[MACE-MPA-0 (machine-learned potential)] Na₂HgSiS₄ [I4̄2m, #121]: elastic tensor component C44 = 5.64 GPa, VRH Poisson's ratio = 0.391